Computed values

With GGA-PBEsol, we obtain for Ti2CSn MAX phase (P63/mmc) a mean atomic volume of 14.5 A^3/atom.